Calculated properties

* LaFeCuAl5 [C2]: PBEsol+DMFT largest lasting moment of a d shell in the paramagnet 0.534 μB, largest instantaneous moment of a d shell 1.736 μB, mass enhancement of the quasiparticles 1.374
* LaPdAg2In4 [R-3m], neutral Ag-on-Pd antisite, 32-atom cell, from the pure elements: MACE-MPA-0 (machine-learned potential) defect formation energy 0.96 eV
* scheelite LuNbO4, (001) face, 8.1 Å film: MS1 ionization energy 7.48 eV
* TaMoS2Te2 [Pm], neutral Mo interstitial, 24-atom cell: r2SCAN+rVV10 (remark: doubtful: the cells may differ in a second way, such as a distortion that only some of them made, so their differences needn't come from the stated change) density of states within about 0.4 eV of the Fermi level 0.375 states/eV per atom